Within MACE-MPA-0 (machine-learned potential), CoPd7Si2 [I4/mmm] is found to have a wavenumber of the lowest-lying optical phonon at the Brillouin zone centre (negative if imaginary) of 72.48 cm-1. Within PET-OMat-S (machine-learned potential), Hf3Rh [Pm-3n] is found to have a wavenumber of the lowest-lying optical phonon at the Brillouin zone centre (negative if imaginary) of 46.20 cm-1. Within r²SCAN, ordered NaTaSe1.5S0.5 [P3m1] is found to have a wavenumber of the lowest-lying optical phonon at the Brillouin zone centre (negative if imaginary) of 37.49 cm-1. Within MACE-MPA-0 (machine-learned potential), AgHgPS2O2 [C2] is found to have a wavenumber of the lowest-lying optical phonon at the Brillouin zone centre (negative if imaginary) of 37.07 cm-1.